DFT results

formula & symmetry & case & theory & remark & result \\
\hline
CoSnO$_3$ (cobalt metastannate) & R$\bar{3}$ & - & PBEsol & - & formation energy per atom -1.22 eV/atom \\
LiSr$_2$SiO$_4$F & P2$_1$/m & zinc-on-lithium substitution (ZnLi), 1 in 4 & r²SCAN & - & substitution energy E$_{sub}$ 4.29 eV \\
Ir$_5$Co$_7$ & Pmm2 & neutral iridium vacancy (VIr) (site 1 of 5), 48-atom cell, Ir-rich & SevenNet-l3i5 (machine-learned potential) & - & defect formation energy 1.63 eV \\
Ir$_4$Rh$_5$Ni & P4/mmm & (110) slab, 7.6 Å film & HSE06 & doubtful & electron work function 5.13 eV \\